First-principles data

Calculations on a neutral Zn interstitial in SrZn2P2 [P-3m1] (30-atom cell, from the pure elements) with PBEsol yield a formation enthalpy of 2.06 eV. Calculations on a (110) slab of SrF2 (~8 Å thick, outermost Sr replaced by Ba) with optB88-vdW yield a conduction band minimum below the vacuum level of 0.97 eV. Calculations on neutral antisite P on the Te sublattice (site 2 of 2) in P4Te3 [R-3m] (28-site supercell, μ_Te at the Te-rich limit) with PBE+D3(BJ) yield a formation enthalpy of -0.44 eV. Calculations on a neutral As vacancy (8-fold site) in Zr2As3Se [P4mm] (24-atom host supercell, chemical potentials taken from the elemental phases) with PBE yield a formation enthalpy of 0.52 eV.